Simulation summary

r²SCAN+U predicts that Na₂MgMnO₄ (P2/c) has a heat of formation of -2.24 eV/atom.
G0W0 with spin-orbit coupling gives In₃AsP₂ (Cc) a calculated E_gap of 0.99 eV.
PBEsol+DMFT at 600 K with a fixed double counting predicts that Co5Ni (P-62m) has a minimum of the magnetic-ion character at the VBM and at the CBM (DMFT, 0 if gapless or if the gap is set by a wide band) of 0.00 % and an average long-lived magnetic moment of the Co atoms from DMFT of 0.76 Bohr magnetons.
r²SCAN gives Cr3NbS8 (R-3m) a heat of formation of -0.86 eV/atom.